Calculated properties

Ru/o-Hf₀.₅Zr₀.₅O₂/Ru stack in short circuit ((111)-oriented Pca2_1 film, (0001)-oriented metal), 6 cation planes, ordered alloy film, hcp Ru strained in-plane to the film, monodomain with abrupt interfaces, P from cubic fluorite, top electrode's first atomic layer swapped entirely for Ta, down-polarized (away from the top interface); r2SCAN+rVV10 (remark: not checked against measurements; an electrode reconstructed); zero-field OOP polarization of the mid-film geometry (ref. cubic fluorite) 40.7 μC cm⁻²; electric displacement field (D) at the film midplane 43.1 μC cm⁻²; out-of-plane lattice strain in the center of the film relative to bulk under the same in-plane strain -0.1 %